First-principles data

| Compound | Symmetry | Case | Functional | Remark | Result |
|---|---|---|---|---|---|
| gas-phase oxidative addition of SiH4 to IrH(PF3)3 to form IrH2(SiH3)(PF3)3 | - | - | ωB97M-V//ωB97X-D3(BJ) | this method missed its lab check on transition metals' reaction enthalpies | enthalpy change of the reaction at 298 K -157.8 kJ mol⁻¹; free enthalpy of reaction ΔrG at 100 °C and 1 bar -97.4 kJ mol⁻¹; free enthalpy of reaction ΔrG at 200 °C and 1 bar -81.0 kJ mol⁻¹; free enthalpy of reaction ΔrG at 300 °C and 1 bar -64.8 kJ mol⁻¹; free enthalpy of reaction ΔrG at 400 °C and 1 bar -48.7 kJ mol⁻¹ |
| reaction MoCp2Cl2* + Zn* → MoCp2Cl* + ZnCl* on Mo(110) | - | - | rev-vdW-DF2 | the barrier may be far too high, as the path may not begin at the reactant's lowest pose; DFT didn't follow the whole path | stretched Mo-Cl bond length in the TS geometry (bond breaking) 2.44 angstrom; length of the forming Cl-Zn bond in the transition state 4.08 angstrom; transition-state imaginary-mode wavenumber with immobile slab atoms, sign dropped 49 cm-1; net Bader charge of the adsorbate at the transition state -1.16 e; ZPE difference between transition state and initial state 0.03 eV |
| unsupported (10-10) slab of corundum-type α-Ga2O3 (space group R-3c) containing 3 cation layers | - | orientation given in the axes of a 5.0 × 5.0 × 13.4 Å cell, both faces clean | r2SCAN on r2SCAN+rVV10 geometries | not checked against measurements | polymorph energy difference, parent bulk minus β (C2/m) 28.6 meV per cation |
| In2O3 in the amorphous state | - | O atom (neighbours In at 2.06 Å (which has 4 O), In at 2.10 Å (5 O), In at 2.21 Å (6 O); 2.65 Å from the defect) at an O vacancy (charge +2; the missing O was bonded to 3 In; nearest metals In at 2.1 Å, In at 2.2 Å, In at 2.5 Å, In at 3.4 Å and In at 3.8 Å), 1 eV broadening applied, energy calibrant: measured ZnO peak | r2SCAN with a full core hole | not checked against measurements; a learned potential made the glass | O K-edge XANES peak height (absolute cross section, peak 1 of 2) 0.96 Mb; O K-edge absorption cross section at the 2nd of 2 peaks 0.60 Mb |
| H2O on Rh(111) with 11.9 preadsorbed F atoms per nm² | - | surface cell area 1.01 nm² | rev-vdW-DF2 | - | shortest O-Rh distance (adsorbate O, surface Rh) 2.07 angstrom; d(O–H) in the adsorbate 1.00 angstrom |
| inward diffusion of Cl at the Al/Rh-terminated RhAl(110) surface | - | 1.3 Cl atoms/nm², from its most stable site on the surface to that 2.15 to 4.3 Å deep | BEEF-vdW + harmonic transition-state theory on rescaled rev-vdW-DF2 geometries and vibrations | not checked against measurements; the saddle leads to a state with a displaced host atom | log₁₀(k/s⁻¹) at 200 °C -75.6; log₁₀(k/s⁻¹) at 300 °C -60.3; log₁₀(k/s⁻¹) at 400 °C -49.6 |
| 4H-SiC | - | Au(Si), hexagonal Si position in the 4H lattice, charge q = -1, 2 unpaired e⁻ | HSE06 (partly with r2SCAN force constants) + T-matrix | not checked against measurements; the defect's scattering is probably a little low; a charged defect's resonance can depend on the cell's size; leaves out scattering by the defect's spin or reorientation; from a small supercell, whose images affect the defect strongly; the force constants are rough | lowest phonon resonance frequency (sharp or broad resonance) in the scattering phase shifts 2.5 THz |
| MFM capacitor at V = 0 (film: Pca21 Hf0.5Zr0.5O2 (001), both electrodes: W (110)) | - | 8 cation planes thick, ordered alloy, bcc W strained to fit the film, abrupt single-domain model, polarization counted from cubic fluorite, with Hf in place of all the outermost cations at its top interface, polarized away from the top interface | TASK on r2SCAN+rVV10 geometries | the same calculation in HSE06 missed its lab check | electron Schottky barrier height with polarization pointing away from the interface 1.82 eV; electron Schottky barrier height with polarization pointing toward the interface 2.42 eV; hole barrier height for polarization directed away from the interface 3.53 eV; Φp (P pointing toward the interface) 2.93 eV |
| La2Hf2O7 in the amorphous state | - | reaction La-O + H2O → La-OH + H-O of one molecule with one La-O bond, one scissile bond of 2.42 Å picked for a low-energy TS, attacked La centre bearing 6 O, departing O bearing 1 Hf and 2 La at 104° and 131° to the scissile bond | PBE0-D3(BJ) on r2SCAN+rVV10 geometries | a learned potential made the glass; the attacked bond doesn't fully break | theoretical Γ-point band gap of the cell at the transition state 6.18 eV; theoretical cell bandgap at the Γ point after the reaction 6.18 eV |
| O_i at the 180° domain wall on (100) in o-phase HfO2 (space group 29, Pca2₁) | - | tetragonal distortion reversed and polar layers not offset, charge -2, defect at fractional (0, 0, 0.5) of the non-polar parent cell, one defect per 51 Å² of wall, wall migrating with O moving across the cation plane | HSE06 on r2SCAN+rVV10 geometries | not checked against measurements | total barrier to moving the same area of domain wall with no defect present 0.097 eV |
| interstitial S beneath the mixed Si/Ti-terminated (131) surface of C54 TiSi2 | - | cell axes ordered a < b < c, 1.4 S/nm², most stable subsurface site (2.15–4.3 Å) | RPBE on rescaled rev-vdW-DF2 geometries | the same calculation in rev-vdW-DF2 missed its lab check on pure metals; a host atom moved far off its site; metastable, as a structure with a displaced host atom lies over 1 eV lower | absorption energy E_abs (S from gaseous H2S minus H2, negative values exothermic) 3.05 eV; E − E(S on surface) 4.95 eV |
| WO3 in the amorphous state | - | reaction W-O + HCl → W-Cl + H-O of one molecule with one W-O bond, for one representative 1.81 Å W–O bond, attacked W coordinated by 4 O, leaving O by 2 W, W–O–W angle 124° | r2SCAN+rVV10 | this method missed its lab check on reaction energies; a learned potential made the glass; its cells are open ones, with large voids; the search is unsure in glasses with a metal; the attacked bond doesn't fully break | reaction Gibbs energy at 25 °C and 1 bar partial pressure of each gas 0.45 eV; reaction Gibbs energy at 400 °C and 1 bar partial pressure of each gas 1.03 eV; reaction Gibbs energy at 900 °C and 1 bar partial pressure of each gas 1.77 eV |
| scission by aqueous OH⁻ of the Zr–N bond in a ZrF3-NHZr(OH)3 cluster modeling the oxidized surface of zirconium nitride | - | 3 extra explicit H2O, [etchant] = 1 M, hydrolysis pathway | r2SCAN-D4/SMD//B3LYP-D4 | this method missed its lab check; includes the metal's uptake of water; the metal may hold too few waters; forms with a further bridge, which can be much lower, were left out | Gibbs free energy of the reactant complex relative to the separated reactants at 25 °C -216.2 kJ mol⁻¹ |
| bare Ru(0001) | - | band of the antisymmetric C-H stretch of CH3 bonded to N (the 2nd highest in wavenumber of 3 such; 7 modes per cell) at the reacting site after the step Ta(NMe2)5 → Ta(NMe2)4* + NMe2*, 1.0 nm² cell | r2SCAN+rVV10 | such values missed their lab check in r2SCAN+rVV10; the product may have lower forms | ω_harm (intensity-weighted mean) 3001 cm-1; Morse-corrected vibrational frequency 2867 cm-1; harmonic frequency with H replaced by D 2221 cm-1 |
| gaseous MoCl5(SH) | - | name: pentachloro(sulfanyl)molybdenum | G0W0@ωB97X-D3(BJ)//ωB97X-D3(BJ) | not checked against measurements | negative of the energy of occupied level 1 relative to vacuum, counted from the highest, degenerate levels grouped 10.4 eV; negative of the energy of occupied level 2 relative to vacuum, counted from the highest, degenerate levels grouped 10.9 eV; negative of the energy of occupied level 3 relative to vacuum, counted from the highest, degenerate levels grouped 11.1 eV; negative of the energy of occupied level 4 relative to vacuum, counted from the highest, degenerate levels grouped 11.5 eV; negative of the energy of occupied level 5 relative to vacuum, counted from the highest, degenerate levels grouped 11.8 eV; negative of the energy of occupied level 6 relative to vacuum, counted from the highest, degenerate levels grouped 12.5 eV |
| Ni2Si | Pnma | Y migration by the vacancy mechanism, on Ni's site, paired with a vacancy of Ni, axes b < a < c | optB86b-vdW on r2SCAN geometries | not checked against measurements; the host rearranges differently round the pair and the lone vacancy | solute–vacancy binding enthalpy at 0 K (positive when the pair is bound) 0.52 eV |
| cubic Y2O3 | Ia-3 | interstitial Au (Au(i)) diffusion, path: the lowest for long-range travel, charge +1 | HSE06 | not checked against measurements | lowest eigenvalue of the saddle-point elastic dipole tensor relative to the orientation-averaged ground state (positive for lattice expansion) -5.7 eV; ΔP2 (ΔP1 ≤ ΔP2 ≤ ΔP3), principal values of the saddle-point elastic dipole minus the orientation-averaged ground-state dipole, positive = expansive -0.2 eV; largest principal value of the saddle-point elastic dipole tensor relative to the orientationally averaged ground-state dipole tensor (positive for lattice expansion) 1.0 eV |
| Zn_6 cluster on the clean RuO2(110) surface | - | lowest-energy isomer identified, without surface reaction | RPBE | the same calculation in r2SCAN+rVV10 missed its lab check; the slab's magnetism may be an artefact | cluster binding energy per atom vs. separated adatoms on the surface (positive = bound) 0.27 eV; E_detach (one atom to an isolated adatom) 0.01 eV; E/atom above the bulk metal -0.03 eV; E_bind per atom, free-atom reference (positive = stable) 0.78 eV; ΔE of fission into supported clusters of size 4 and 2 -0.74 eV; ΔE of fission into supported clusters of size 3 and 3 -0.51 eV |
| 8-formula-unit perovskite SrZrO3 cell containing 1 Mg and 2 Nb in place of Zr atoms | - | most stable ordering found, relaxed to zero stress, space group P-1, pc axes ordered a ≤ b ≤ c, single domain at 0 K, clamped lattice | PBEsol | not checked against measurements | large-signal permittivity along a over ±1 MV/cm 50.0; a-axis polarisation induced by a field of 1 MV/cm 4.34 μC/cm²; energy stored per unit volume at 1 MV/cm in the a direction 2.18 J/cm³ |
| amorphous In-Zn oxide (In:Zn = 2:1) | - | O atom (bonded to 4 Zn; 2.60 Å from the defect) at an O vacancy holding two H (charge 0; as two H on metals; the missing O was bonded to 2 In and 2 Zn; nearest metals Zn at 2.1 Å, In at 2.3 Å, In at 2.5 Å, In at 3.0 Å and Zn at 3.3 Å) | HSE06 on r2SCAN geometries | such values missed their lab check; a learned potential made the glass; includes a lasting rearrangement of the glass | NQCC C_Q for ¹⁷O 2.42 MHz |
| gaseous GeBr4 | - | name: germanium tetrabromide | binary-encounter-Bethe (BEB) theory on G0W0 levels//ωB97X-D3(BJ) | not checked against measurements | k_ion (Maxwellian electrons, kBT = 2 eV) 5.3e-16 m³/s; k_ion (Maxwellian electrons, kBT = 3 eV) 4.8e-15 m³/s; k_ion (Maxwellian electrons, kBT = 5 eV) 3.2e-14 m³/s; k_ion (Maxwellian electrons, kBT = 10 eV) 1.6e-13 m³/s |
| clean Si(100)-p(2×2) with buckled dimers | - | O atom (bonded to Mo, and to Si of the surface; O-Mo 1.83 Å, O-surface Si 1.74 Å) of intact adsorbed MoO2Cl2, adsorbate coverage of 0.85 per nm² | r2SCAN on r2SCAN+rVV10 geometries | at best metastable, as a reacted form is lower | Bader atomic charge q(O) in the electronic ground state -1.27 e |
| hydroxylated monoclinic ZrO2(001), with 7.5 bridging OH per nm² | - | Cl atom (in AlCl2; bonded to Al, and to Zr of the surface; accepting an H bond from O) of the adsorbed product of the step O-H* + AlCl3 → O-AlCl2* + HCl, coverage 0.93 per nm² | r2SCAN ΔSCF on r2SCAN+rVV10 geometries | not checked against measurements; the product may have lower forms | Cl 2p3/2 binding energy minus that of Cl bonded to Al in gaseous AlCl3 -2.86 eV; Cl 2p3/2 BE shift, initial-state part (reference: Cl bonded to Al in gas-phase AlCl3) -1.24 eV; screening contribution to the Cl 2p3/2 binding energy shift with respect to Cl bound to Al in gaseous AlCl3 -1.62 eV |
| (-111)-oriented β-ZrF4 surface | - | ligand transfer F* + AlH(CH3)2 → H* + AlF(CH3)2, which hands H to a top Zr atom (originally bonded to 6 F), 1.80 nm² surface cell | rev-vdW-DF2//r2SCAN+rVV10 | not checked against measurements | adsorption energy of the unreacted molecule (negative = exothermic) -1.30 eV; ΔEr from isolated reactants to desorbed products 0.56 eV; energy change from the separated reactants to the products as adsorbed, desorption not included -0.89 eV; energy of the desorbed gaseous product relative to its adsorbed state 1.45 eV; net reaction energy including product desorption, relative to the separated reactants, for the lowest-energy surface form found 0.34 eV |